Q: What does r²SCAN molecular dynamics give for the recoil ejection of Ta from the surface of clean Ta(100) (single trajectory, 9.841 eV recoil of the topmost Ta atom along the outward surface normal, 9 Ta–Ta bonds to the substrate, cell area 0.87 nm², T = 0 K)?
A: The force pulling the Ta back (at 185.53 fs) is 0.71 eV/Å, the force pulling the Ta back (at 233.53 fs) is 0.37 eV/Å and the force pulling the Ta back (at 293.53 fs) is 0.29 eV/Å.